Simulation summary

Al on the Si site at the (114)[1-10] symmetric tilt grain boundary in C11b WSi2 (substitutional at a Si site 3.0 Å from the GB plane, one solute per 0.82 nm²) was studied in r2SCAN (remark: not checked against measurements), where its E_seg relative to a substitutional site in bulk WSi2 (negative if bound) equals 0.08 eV.

Within RPBE, S substituting for W at the coincidence interface of tetragonal WSi2(110) with Si-terminated 3C-SiC(111) (solute coverage 1 atom per 0.71 nm², 4:9 coincidence cell, 0.2° rotation, SiC strained -1.7% and -2.5%) (remark: not checked against measurements; an idealized interface, with no sites tried inside the SiC; the solute relaxes over 1 Å off that site) is found to have an E_seg,min (from a substitutional site in bulk WSi2, negative if bound) of -3.44 eV.